First-principles data

Formula & Space group & Case & Method & Remark & Result \\
\hline
CsCoCrCl6 & F-43m & transition: Curie & r2SCAN+U fit to orders, mean field & - & mean-field T$_{C}$ from exchange constants fitted to the energies of magnetic configurations 226 K \\
Ag(BF4)F & C2/c & - & r2SCAN & - & calculated band-gap energy 1.2 eV \\
KLiN$_{2}$ & P4$_{2}$/mmc & - & PBE & - & net magnetic moment μ 0.1 μB/atom \\
LaIrC$_{2}$ & Cc & - & r2SCAN & - & formation energy per atom -0.4 eV/atom \\
BaNH & I4mm & - & r2SCAN+rVV10 & - & ρ 4.92 g/cm^3; energy above the convex hull of competing phases -82 meV per atom; cohesive energy 3.91 eV/atom \\
CsNi$_{8}$Bi$_{8}$ & P4/m & - & r2SCAN+rVV10 & the magnetic order is undecided & net magnetic moment μ 0.0 μB/atom \\
TiMnCo & Imma & - & PBE & - & largest site-resolved magnetic moment 1.42 μ_B; saturation magnetisation μ_0M_s 0.00 T; magnitude of the spin polarization at the Fermi level 0.0 %; energy advantage of parallel spin alignment over the best alternative arrangement -26 meV per magnetic atom \\
K$_{4}$IrO$_{5}$ & P-1 & - & r2SCAN & - & largest site-resolved magnetic moment 1.08 μ_B; saturation magnetisation μ_0M_s 0.00 T; energy advantage of parallel spin alignment over the best alternative arrangement -37 meV per magnetic atom \\